Simulation summary

crystal	system	theory	remark	result
adsorbate-free cubic-phase TaN(100) with structural distortion	surface N atom (bonded to 4 Ta, and to Si of the adsorbate; 0.4 Å above the adsorbate-free surface's top heavy atom) beside reacted SiMe3(OMe) (split into C3H9Si (on N) and CH3O (on Ta)), coverage 0.65 per nm²	r2SCAN ΔSCF on r2SCAN+rVV10 geometries	its lab check passed, but had no case like this; the thin slab distorts; the surface is metastable, as it has a lower form; the slab is probably too thin, so it may be 0.4 eV off; other products may be lower	N 1s core-level binding energy (CLBE, Fermi-level reference, aligned to one measured peak) 398.01 eV; N 1s CLS relative to the substrate component -0.42 eV; initial-state N 1s chemical shift referenced to the substrate signal -0.75 eV; final-state contribution to the N 1s core-level shift relative to the substrate peak 0.33 eV
($\bar{1}$11)-oriented monoclinic HfO$_2$ after surface hydroxylation (2.3 × 10¹⁴ terminal and 2.3 × 10¹⁴ bridging OH groups/cm²)	N atom (bonded to H and 2 C, and to Hf of the surface; donating an H bond to O) of intact adsorbed HNEtMe, coverage 0.76 per nm²	PBEsol ΔSCF on r2SCAN+rVV10 geometries	its lab check passed, but had no case like this	E$_B$(N 1s) (adsorbate-free surface E$_{vac}$ = 0, calibrated to one experimental line) 404.38 eV
bare (0001)-oriented β-Si$_3$N$_4$ surface	N atom (in C6H18N3Si; bonded to 2 C and Si, and to Si of the surface; N-C 1.49 to 1.50 Å, N-Si 2.02 Å, N-surface Si 1.81 Å) of reacted SiH(NMe2)3 (split into C6H18N3Si (on N and Si) and H (on N)), coverage 0.67 per nm²	PBEsol ΔSCF on r2SCAN+rVV10 geometries	its lab check passed, but had no case like this; the surface is metastable, as it has a lower form; other products may be lower	E$_B$(N 1s) (adsorbate-free surface E$_{vac}$ = 0, calibrated to one experimental line) 405.71 eV; N 1s CLS relative to the substrate component 2.89 eV